Formula	Space group	Case	Functional	Remark	Result
a-Si$_3$N$_4$ with 4.3 NH$_2$/nm² and 4.3 NH/nm²	-	surface N atom (bonded to H and Si, and to C of the adsorbate; 0.4 Å below the adsorbate-free surface's top heavy atom) beside reacted CO (inserted into a surface Si-N bond), coverage 0.86 per nm²	r²SCAN ΔSCF on r²SCAN+rVV10 geometries	its lab check passed, but had no case like this; one small patch, and a learned potential made the glass; the surface is metastable, as it has a lower form; other products may be lower	BE(N 1s) relative to E$_{vac}$ of the surface prior to adsorption (single-line experimental calibration) 402.71 eV; XPS chemical shift of N 1s from the substrate component 1.69 eV; initial-state term of ΔE$_B$(N 1s) relative to the substrate line 1.21 eV; final-state relaxation term in BE(N 1s) − BE(substrate N 1s) 0.48 eV
amorphous indium gallium zinc oxide with an atomic ratio of In:Ga:Zn = 3:1:1	-	O atom (bonded to 3 In; 3.49 Å from the defect) at interstitial H (charge -1; as H on metal; nearest metals In at 1.9 Å, In at 2.1 Å, In at 2.9 Å, In at 3.2 Å and In at 3.7 Å)	HSE06 on r²SCAN geometries	such values missed their lab check; a learned potential made the glass; usually not the lowest form at this charge; includes a lasting rearrangement of the glass	¹⁷O quadrupolar coupling constant C_Q 5.09 MHz
aqueous cleavage of the Si-O bond of SiF3-OB(OH)3⁻ (a cluster model of borosilicate glass) by water (helped by H3PO4)	-	3 further explicit waters, etchant at 1 mol/L, associative path	ωB97M-V/C-PCM//B3LYP-D4	this method missed its lab check; the change with temperature is unreliable	log10 of the Eyring rate constant per bond (s⁻¹) at 80 °C and 1 M etchant 7.5; log10 of the Eyring rate constant per bond (s⁻¹) at 160 °C and 1 M etchant 6.2
InGaZnO$_4$	P2/m	Pt$_{Ga}$ center, with its cations ordered, net spin 0 μB at charge +1 and 1 μB at charge 0	HSE06	such barriers missed their lab check, and real ones can be far lower	classical electron trapping barrier from configuration-coordinate potential energy curves, defect charge +1 before capture 0.08 eV; E$_b$ (Marcus), electron capture, q = +1 0.08 eV; E$_b$,p (classical, CC diagram, q = 0 before capture) 0.02 eV; Marcus hole-capture barrier, q = 0 0.01 eV